First-principles data

According to B3LYP-D4/C-PCM with no outer waters, the monocation [Pd(C2H3N3)(OH)(H2O)2]⁺ in water solution (square planar, singlet, ligand bound by 1 ring N, protonated at ring N; ligand, in any protonation state: 1,2,4-triazole) has a max. harmonic vib. freq. of 3788 1/cm.
At the rev-vdW-DF2 level, the bond-breaking step that turns adsorbed CH3CNCH3 into adsorbed CH3NCCH2 plus hydrogen adatom on Al/Sc-terminated Al3Sc(111) (remark: this method missed its lab check) shows a transition-state energy relative to the adsorbed reactant of 0.82 eV.
According to r2SCAN+rVV10//rev-vdW-DF2, atomic Al adsorbed on Al-terminated θ-CuAl2(001) precovered with 2.7 dmap per nm² (1.83 nm² cell, dmap: 1-dimethylamino-2-propoxide) (remark: the same calculation in rev-vdW-DF2 missed its lab check on clean surfaces; the surface itself rearranges; the search may have missed a lower arrangement of the layer; the clean surface's cell may differ in width) has an adsorption energy difference from the bare surface (positive if weaker) of 0.20 eV.
At the r2SCAN+rVV10 level, one NH3 molecule in SiO2 (amorphous, low density) (at the limiting aperture of a single model cell, centered 2.79 Å from the closest atom of the undeformed glass, with a nearest contact of 2.28 Å from diffusant H to network O) (remark: not checked against measurements; the glass is a bond-switching model; what the saddle joins is unconfirmed; the top is approximate, as no saddle converged) shows a permeation barrier (highest point on the lowest-barrier path through the glass, relative to the free gas) of -0.22 eV, a diffusion barrier (highest point on the lowest-barrier path through the glass, relative to the lowest-energy site) of 0.78 eV and a ZPE correction to the activation energy of permeation of 0.06 eV.
At the r2SCAN+rVV10//rev-vdW-DF2 level, CH2(a) → CH(a) + H(a) on the Mo(110) facet (remark: the same calculation in rev-vdW-DF2 missed its lab check) shows a transition-state energy relative to the adsorbed reactant of 0.16 eV.
At the PBE0-D3(BJ) on r2SCAN+rVV10 geometries level, one He atom in borophosphosilicate glass (BPSG) with 3 B and 2 P atoms per 14 Si atoms (Si28B6P4O75 cell) (one cell's bottleneck, ring composition 4 Si, 1 B, 2 P, 7 O, center 2.03 Å from the nearest unperturbed host atom, shortest guest–host distance 2.33 Å (He–O)) (remark: not checked against measurements; the glass is a bond-switching model) shows a permeation barrier (highest point on the lowest-barrier path through the glass, relative to the free gas) of 0.35 eV and a diffusion barrier (highest point on the lowest-barrier path through the glass, relative to the lowest-energy site) of 0.40 eV.
At the RPBE//rev-vdW-DF2 level, the reaction CH3C(C)CH2* → CH3C(C)CH* + H* on Al/Co-terminated CoAl(110) shows a transition-state energy relative to the adsorbed reactant of 0.94 eV.
At the transition-state theory on optB88-vdW//r2SCAN+rVV10 level, the reaction Ru(tmm)(CO)3 → Ru(CO)3* + tmm* (Ru(tmm)(CO)3 = tricarbonyl(trimethylenemethane)ruthenium) at a full inhibitor layer of butylamine (bound by BuNH2 → C4H10N* + ½ H2; 6.1 per nm²) on clean Cu(111) (lateral cell area 1.48 nm², under 10 Pa of gas) (remark: not checked against measurements; a surface atom is drawn up, over an unknown barrier; from a constrained structure, not a true saddle; its electronic state is in doubt; with estimated vibrations) shows an Arrhenius activation energy of the reaction from the adsorbed state at 250 °C of 2.96 eV, a log10 of the surface reaction rate constant relative to the adsorbed state, k in s⁻¹, T = 250 °C of -15.3 and a log10 of the reaction probability at 250 °C of -30.1.
At the r2SCAN+rVV10 level, wz-Al0.75Sc0.25N with a cation-site Ga concentration of 16.7% ((0001) film, +2% biaxial strain, one Al28Sc12Ga8N48 SQS) shows an average Z*_Born(N) for directions perpendicular to c of -2.72 e and a Z*33(N), mean, with axis 3 along c of -2.91 e.
According to LDA, a bilayer of GaSe-type Ga2SSe (Se-Ga-Ga-S from the bottom) on H-MoTe2 sliding from AbA BaaB to AbA CbbC stacking (site order bottom to top, uppercase = anion, coherently strained layers) (remark: not checked against measurements; the LDA lacks long-range dispersion) has an interlayer binding energy (in AbA BaaB stacking) of 11.64 meV/Å².
At the PBEsol level, a single adsorbed Ir atom on Ir(111) surface-alloyed with Pd to 25% of the top layer (remark: not checked against measurements; the added element's arrangement is assumed) shows a lowest hopping diffusion barrier of 1.297 eV and an exchange diffusion barrier with a surface atom of 1.662 eV.
According to HSE06 ΔSCF on r2SCAN geometries, a cobalt-for-aluminum substitution in α-Al2O3 (charge 0, atom: O with 3 Al at 1.86 to 1.98 Å and 1 Co at 1.93 Å, 1.9 Å from the defect) (remark: such values missed their lab check) has a ΔBE(O 1s) vs. defect-free bulk of 0.08 eV.
According to harmonic transition-state theory on rev-vdW-DF2, the reaction Ru(chd)(CO)3* + O* → Ru(chd)(CO)2* + CO2* on Ru(0001) (chd: 1,3-cyclohexadiene) (remark: this method missed its lab check on barriers; only an estimate, as no saddle converged) has a log10 of the forward rate coefficient in s⁻¹ per surface site at 200 °C, for unit coverages of the reactants of -1.7, a log10 of the forward rate coefficient in s⁻¹ per surface site at 300 °C, for unit coverages of the reactants of 1.2, a log10 of the forward rate coefficient in s⁻¹ per surface site at 400 °C, for unit coverages of the reactants of 3.3 and a base-10 logarithm of the per-site reverse rate constant in s⁻¹ at 300 °C and unit coverages of 8.1.
According to r2SCAN-D4//ωB97X-D3(BJ), gaseous Sb(SiMe3)3 (name: tris(trimethylsilyl)antimony) (remark: not checked against measurements) has a vertical IE of 7.33 eV and an adiabatic ionization potential of 6.58 eV.
At the r2SCAN level, the vacancy-mediated jump of one Cr solute atom into an adjacent vacant Nb site in Nb (Im-3m) (jump distance 2.86 Å, fractional displacement (0.5, 0.5, 0.5)) (remark: not checked against measurements) shows a migration energy Em of 0.89 eV.
At the DD-r2SCAN level, interstitial Ru in monoclinic HfO2 (P21/c) (net spin 0 μB at charge 0 and 1 μB at charge -1, in a metastable form at charge -1) (remark: one charge is never the lowest (negative U); such barriers missed their lab check, and real ones can be far lower) shows a Marcus-theory energy barrier to electron capture, initial charge 0 of 0.00 eV.